Computed values

MgCdZn₂Se₄ (magnesium cadmium zinc selenide) in Pmm2 | HSE06 hybrid DFT | theoretical largest E_g near the Fermi energy: 2.258 eV | theoretical E_gap (HOMO-LUMO): 2.258 eV
WGeAs in C2/m, neutral Ge vacancy (VGe), 36-atom supercell | r2SCAN meta-GGA (remark: doubtful: the moment doesn't fit the electron count, so bands are partly filled on this k-mesh) | net magnetic moment of the simulation cell (spin only): 1.124 μB | maximum spin magnetic moment on a single atom: 0.431 μB
lithium azide (LiN₃) in C2/m, (010) surface plane, 9.9 Å thick film | TASK | IP: 6.17 eV
TaPd2 in Immm, (100) surface, 7.1 Å film | HSE06 hybrid DFT (remark: doubtful: it includes the strain energy of another functional's geometry) | surface energy σ: 2.31 J/m^2